Simulation summary

We ran DFT-r2SCAN on interstitial H in non-crystalline In-Ge oxide of metal ratio In:Ge = 5:1 (remark: a learned potential made the glass; not checked against measurements; the RPA puts such levels lower in energy; some of its traps are shallow in r2SCAN, and may ionise in a larger cell) and found that its σ[ε(+1/-1)], site-to-site is 0.16 eV and its site-to-site variation (standard deviation) of the +1/-1 level, after any energetically favourable hop at each charge is 0.16 eV.

We ran DFT-r2SCAN on interstitial O in amorphous In-Ga-Zn-O with an In:Ga:Zn atomic ratio of 10:1:1 (remark: a learned potential made the glass; not checked against measurements, and a related check on crystals missed) and found that its σ[ε(0/-2)], site-to-site is 0.19 eV.

We ran DD-PBE0 on chlorine substituting for oxygen in amorphous gallium zinc oxide with Ga:Zn = 2:1 (remark: a learned potential made the glass; not checked against measurements; some of its traps are shallow in r2SCAN, and may ionise in a larger cell) and found that its σ[ε(+1/-1)], site-to-site is 0.36 eV.

When hydrogen substituting for oxygen (H_O) in amorphous InGaZnO4 generated with a cooling rate of 270 K/ps is calculated with HSE06 (relaxed in HSE06) (remark: a learned potential made the glass; not checked against measurements; the RPA puts such levels lower in energy; some of its traps are shallow in r2SCAN, and may ionise in a larger cell; leaves out sites that trap nothing; at some sites another trap is over 1 eV lower), the site-to-site variation (standard deviation) of the +1/-1 level, after any energetically favourable hop at each charge is 0.30 eV.

We ran DFT-r2SCAN on Cl on O's site in amorphous In-Ga-Zn oxide (In:Ga:Zn = 4:2:3) (remark: a learned potential made the glass; not checked against measurements; some of its traps are shallow in r2SCAN, and may ionise in a larger cell) and found that its σ[ε(+1/-1)], site-to-site is 0.15 eV.

When interstitial H in amorphous In-Sn-Zn-O with an In:Sn:Zn atomic ratio of 1:1:1 is calculated with DFT-r2SCAN (remark: a learned potential made the glass; not checked against measurements; the RPA puts such levels lower in energy), the RMS deviation of the transition level E(+1/-1) from its site average (only the hydride considered at q = -1) is 0.25 eV.

We ran DFT-HSE06 on interstitial O in amorphous In2O3 (remark: a learned potential made the glass; not checked against measurements, and a related check on crystals missed) and found that its σ[ε(0/-2)], site-to-site is 0.21 eV and its intersite standard deviation of the height of the (0/-2) level above the top of the valence band is 0.26 eV.